1. dissociation of an isolated Te(SiH3)Cl molecule into Te(SiH3) and Cl⁻ upon capture of a free electron: CCSD(T)//ωB97X-D3(BJ) (remark: not checked against measurements) thermochemical threshold energy at 0 K -1.05 eV
2. dissociation of an isolated MoHF2 molecule into MoHF and F⁻ upon capture of a free electron: B2GP-PLYP-D3(BJ)//ωB97X-D3(BJ) (remark: not checked against measurements) thermochemical threshold energy at 0 K 2.01 eV
3. dissociative electron attachment to gas-phase AcOH yielding CH2C(O)OH⁻ + H, parent molecule: acetic acid: ωB97M-V//ωB97X-D3(BJ) (remark: not checked against measurements) thermochemical threshold energy at 0 K 2.43 eV
4. the gas-phase dissociative electron attachment e⁻ + SO(OH)2 → S(OH)2⁻ + O, parent molecule: sulfurous acid: r2SCAN-D4//ωB97X-D3(BJ) (remark: not checked against measurements) thermochemical threshold energy at 0 K 4.82 eV